Calculations on β-Si3N4(0001) bearing 6.0 OH and 6.0 NH per nm², following the adsorption of 1.3 HF per nm² (1.50 nm² slab cell) with r2SCAN+rVV10 (remark: a rebuilt layer, which a real surface needn't reach; from a provisional projection; the starting surface has a lower form) yield a mean F-Si ICOHP (added F bonded to 1 Si) of -8.54 eV and a mean F-Si bond order ICOBI (added F bonded to 1 Si) of 0.62.